Simulation summary

Q: What does PBE give for InGaNAs in P3m1?
A: The density of electronic states g(E) within roughly 0.2 eV on either side of the Fermi level is 0.114 states/eV per atom.

Task: estimate the PBEsol result for the (11-20) surface of Ba2PtAuAs2 in P-6m2 (6.6 Å film).
Answer: density of electronic states g(E) within roughly 0.2 eV on either side of the Fermi level 0.731 states/eV per atom

Task: estimate the PBEsol result for PdPtSbI(11-20) surface in P3m1 (8.5 Å film).
Answer: density of electronic states g(E) within roughly 0.2 eV on either side of the Fermi level 0.443 states/eV per atom

Task: estimate the PBE result for alpha-nickel sulphide in P6<sub>3</sub>/mmc.
Answer: density of electronic states g(E) within roughly 0.2 eV on either side of the Fermi level 0.659 states/eV per atom

Q: What does PBE give for YFe<sub>2</sub>Si<sub>2</sub>(100) surface in I4/mmm (9.8 Å film) (remark: doubtful)?
A: The density of electronic states g(E) within roughly 0.2 eV on either side of the Fermi level is 1.111 states/eV per atom.

Task: estimate the AM05 result for a (110) film of LiPd2Sn (about 9 Å thick, with Ga for the outermost Sn) (remark: doubtful).
Answer: density of electronic states g(E) within roughly 0.2 eV on either side of the Fermi level 0.409 states/eV per atom

Task: estimate the PBEsol result for the (010) surface of Zr2CoP in P21/m (7.3 Å film).
Answer: density of electronic states g(E) within roughly 0.2 eV on either side of the Fermi level 0.897 states/eV per atom

Q: What does PBE give for B2 ScRu in Pm-3m?
A: The density of electronic states g(E) within roughly 0.2 eV on either side of the Fermi level is 0.961 states/eV per atom and the ⟨v<sub>F</sub>⟩ is 4.991 10⁵ m/s.

Q: What does r²SCAN+SOC give for ZnSiSb<sub>2</sub> in R3m?
A: The density of electronic states g(E) within roughly 0.2 eV on either side of the Fermi level is 0.180 states/eV per atom and the ⟨v<sub>F</sub>⟩ is 4.341 10⁵ m/s.

Q: What does PBEsol give for hcp elemental cadmium(0001) surface (7.9 Å film) (remark: doubtful)?
A: The density of electronic states g(E) within roughly 0.2 eV on either side of the Fermi level is 0.354 states/eV per atom.

Task: estimate the LDA result for monoclinic cobalt monogermanide(100) surface (17.1 Å film).
Answer: density of electronic states g(E) within roughly 0.2 eV on either side of the Fermi level 0.675 states/eV per atom

Q: What does vdW-DF-C09 give for LaCoSi in P4/nmm?
A: The density of electronic states g(E) within roughly 0.2 eV on either side of the Fermi level is 0.605 states/eV per atom, the spin polarization around the Fermi energy is 23.15 % and the maximum atom-resolved spin moment is 0.254 Bohr magnetons.

Q: What does LDA give for TaNbC<sub>2</sub> in P4/mmm?
A: The density of electronic states g(E) within roughly 0.2 eV on either side of the Fermi level is 0.338 states/eV per atom and the ⟨v<sub>F</sub>⟩ is 8.612 10⁵ m/s.

Task: estimate the rev-vdW-DF2 result for a slab cut parallel to the (100) plane of NbWGe<sub>2</sub>Si<sub>2</sub> (about 12 Å thick (on the ordered crystal's own axes)).
Answer: density of electronic states g(E) within roughly 0.2 eV on either side of the Fermi level 0.532 states/eV per atom

Task: estimate the PBE result for HfMoN<sub>2</sub>(11-20) surface in P-6m2 (7.5 Å film).
Answer: density of electronic states g(E) within roughly 0.2 eV on either side of the Fermi level 0.691 states/eV per atom

Q: What does PBEsol give for HfCoNiSi<sub>2</sub>(010) surface in C2/m (5.5 Å film)?
A: The density of electronic states g(E) within roughly 0.2 eV on either side of the Fermi level is 0.917 states/eV per atom.

Task: estimate the PBE result for the (110) surface of L10 NiCu in P4/mmm (7.0 Å film) (remark: doubtful).
Answer: density of electronic states g(E) within roughly 0.2 eV on either side of the Fermi level 1.295 states/eV per atom

Q: What does PBEsol give for TaMoCo<sub>2</sub>(110) surface in Pmmm (8.6 Å film)?
A: The density of electronic states g(E) within roughly 0.2 eV on either side of the Fermi level is 1.237 states/eV per atom.

Q: What does PBEsol give for TiNbSi<sub>2</sub>(010) surface in Immm (6.7 Å film)?
A: The density of electronic states g(E) within roughly 0.2 eV on either side of the Fermi level is 0.757 states/eV per atom.

Q: What does r²SCAN+D3(BJ) give for α-titanous chloride (remark: doubtful: the run may have ended in a false, metastable or unconverged electronic or spin state)?
A: The density of electronic states g(E) within roughly 0.2 eV on either side of the Fermi level is 0.710 states/eV per atom and the spin polarization around the Fermi energy is 100 %.

Q: What does PBE give for the (10-10) surface of PtFe in R-3m (5.5 Å film)?
A: The density of electronic states g(E) within roughly 0.2 eV on either side of the Fermi level is 0.996 states/eV per atom, the spin polarization around the Fermi energy is -59.83 % and the maximum atom-resolved spin moment is 3.086 Bohr magnetons.

Task: estimate the LDA result for MgTiB<sub>4</sub>(11-20) surface in P6/mmm (7.5 Å film).
Answer: density of electronic states g(E) within roughly 0.2 eV on either side of the Fermi level 0.351 states/eV per atom

Task: estimate the PBEsol result for Ag<sub>2</sub>CuAl(100) surface in I-4m2 (5.7 Å film).
Answer: density of electronic states g(E) within roughly 0.2 eV on either side of the Fermi level 0.345 states/eV per atom

Task: estimate the revPBE result for the (11-20) surface of Ta2BP in R-3m (8.3 Å film).
Answer: density of electronic states g(E) within roughly 0.2 eV on either side of the Fermi level 0.536 states/eV per atom

Q: What does PBEsol give for LiSc(100) surface in P4/nmm (4.8 Å film)?
A: The density of electronic states g(E) within roughly 0.2 eV on either side of the Fermi level is 1.200 states/eV per atom.

Q: What does PBE give for ZrTiSi<sub>2</sub>(010) surface in Pmc2<sub>1</sub> (15.5 Å film)?
A: The density of electronic states g(E) within roughly 0.2 eV on either side of the Fermi level is 0.646 states/eV per atom.

Task: estimate the PBE+D3(BJ) result for a 2D form of cupric selenide in P4/nmm (1 layer).
Answer: density of electronic states g(E) within roughly 0.2 eV on either side of the Fermi level 0.634 states/eV per atom

Q: What does PW91 give for hcp titanium?
A: The density of electronic states g(E) within roughly 0.2 eV on either side of the Fermi level is 1.051 states/eV per atom and the ⟨v<sub>F</sub>⟩ is 2.790 10⁵ m/s.

Q: What does PBE give for Sr<sub>4</sub>In<sub>2</sub>PN in Amm2?
A: The density of electronic states g(E) within roughly 0.2 eV on either side of the Fermi level is 0.501 states/eV per atom, the Voigt–Reuss–Hill shear modulus is 14.45 GPa, the Young's modulus (Voigt–Reuss–Hill average) is 36.86 GPa, the Hill-averaged Poisson ratio is 0.275, the aggregate compressional wave velocity V<sub>P</sub> is 3.311 km s⁻¹ and the S-wave velocity of the polycrystalline material is 1.843 km s⁻¹.

Q: What does r2SCAN give for the (010) surface of Ti2HfCN2 in Imm2 (6.5 Å film)?
A: The density of electronic states g(E) within roughly 0.2 eV on either side of the Fermi level is 0.359 states/eV per atom.

Task: estimate the WC result for a 2D form of 2H-tantalum disulphide (4 layers).
Answer: density of electronic states g(E) within roughly 0.2 eV on either side of the Fermi level 0.738 states/eV per atom

Task: estimate the PBE result for WGeSi in Fmm2.
Answer: density of electronic states g(E) within roughly 0.2 eV on either side of the Fermi level 0.173 states/eV per atom